Q: What does PBEsol ΔSCF on r²SCAN+rVV10 geometries give for a surface Al atom (bonded to 3 O and Cl, and to O of the adsorbate; 1.9 Å below the adsorbate-free surface's top heavy atom; one of 2 alike) beside the adsorbed product of the step O-H* + Ti(OiPr)4 → O-Ti(OiPr)3* + iPrOH on chlorinated α-Al$_2$O$_3$(0001) slab with a terminal Cl density of 5.1 nm⁻² and a bridging OH density of 5.1 nm⁻² (at a coverage of 0.73/nm²) (remark: its lab check passed, but had no case like this; the product may have lower forms)?
A: The XPS chemical shift of Al 2p3/2 from the substrate component is 0.29 eV.

Q: What does PBEsol ΔSCF on r²SCAN+rVV10 geometries give for a surface Al atom (bonded to 3 N, and to C of the adsorbate; 1.6 Å below the adsorbate-free surface's top heavy atom) beside reacted ZnEt2 (split into C2H5Zn (on F) and C2H5 (on Al)) on F/AlN(0001) at θ = 0.75 F per surface Al (at a coverage of 1.00/nm²) (remark: its lab check passed, but had no case like this; the slab has an unscreened polarization field; the slab's own field lowers the top's lines by roughly 0.55 eV against the substrate's; other products may be lower)?
A: The XPS chemical shift of Al 2p3/2 from the substrate component is -0.85 eV.